Computed values

1. titanium trialuminide (Al3Ti) [#139], point defect Ni_Ti, Strukturbericht D0_22: PBEsol + defect scattering theory (remark: not checked against measurements) Tr(Δρ0)/(3c) (c → 0) 44.5 μΩ cm per at.%
2. nickel monoaluminide (NiAl) [#221], point defect N_i: PBEsol + defect scattering theory (remark: not checked against measurements) specific residual resistivity (dilute limit) 12.7 μΩ cm per at.%